Compound, System, Functional, Remark, "r(H-Ge), bond formed, in the product geometry [Å]"
otherwise clean Si0.5Ge0.5(001)-(2×1) strained to the Si lattice constant (−2.0%), "reaction SiHCl* → SiCl* + H* (decomposition of an adsorbed fragment; the group's H moves to a surface Ge atom that is bonded to its site) bridging neighbouring atoms of two dimers in one row (Si and Si), 2.36 nm² cell", r²SCAN+rVV10, one random arrangement of the alloy; the reference surface relaxed to a lower form, 1.54